beta-Si3N4 (P63/m), Mn on Si's site, charge 0, spin 3/2, about Cs symmetry, nucleus: N with 2 Si at 1.72 Å and 1 Mn at 1.83 Å, 1.83 Å from the atom with the most spin by r2SCAN on HSE06 geometries => ¹⁴N nuclear quadrupole coupling constant -2.55 MHz, net spin within the atom's Voronoi cell 0.040 electrons